First-principles data

CdPbTe2(11-20) slab in R-3m, 4.4 Å thick
functional: WC
electron affinity χ: 3.88 eV

hexagonal La2O3 in P-3m1, (0001) surface, 6.2 Å film
functional: r2SCAN+D3(BJ)-ATM
electron affinity χ: 1.39 eV
lab value: La2O3 (P-3m1): electron affinity = 1.9 eV

AgCuS in Cmcm, (010) surface, 13.4 Å film
functional: hybrid DFT (HSE06)
electron affinity χ: 4.24 eV

B8 MgTe(10-10) slab, 11.0 Å thick
functional: DFT (LDA)
electron affinity χ: 4.48 eV

SeTl(101) slab in I4/mcm, 7.8 Å thick
functional: DFT (LDA)
electron affinity χ: 4.51 eV

AlGaPSb(11-20) slab in P3m1, 6.1 Å thick
functional: DFT-PBE
electron affinity χ: 4.61 eV

N5Sc3Y2(010) slab in Immm, 7.0 Å thick
functional: DFT-PBEsol
electron affinity χ: 3.25 eV

Ga6SeTe5, two-dimensional crystal
functional: DFT (LDA)
remark: doubtful
electron affinity χ: 3.96 eV

rhombohedral BiI3, two-dimensional crystal, layer count 2
functional: hybrid DFT (HSE06)
electron affinity χ: 3.79 eV

CaISbSr(110) slab in P4/mmm, 6.6 Å thick
functional: r2SCAN+D3(BJ)
electron affinity χ: 2.82 eV

BiInSb4Se6Te3, two-dimensional crystal
functional: PBE+D3(BJ)
remark: doubtful
electron affinity χ: 4.73 eV

In2SSe in P-3m1, two-dimensional crystal, layer count 2
functional: vdW-DF-cx
electron affinity χ: 4.70 eV

zinc-blende AlP in F-43m, (110) surface, 9.7 Å film
functional: DFT (LDA)
electron affinity χ: 4.94 eV

LaSbTe, (100)-oriented film, roughly 9 angstroms thick, using the ordered phase's crystallographic axes
functional: DFT-PBE
electron affinity χ: 4.19 eV

S3SeW2 in P2_1/m, two-dimensional crystal, layer number N = 1
functional: DFT (LDA)
remark: doubtful
electron affinity χ: 3.81 eV

MnPtSe4, two-dimensional crystal
functional: DFT (LDA)
electron affinity χ: 5.48 eV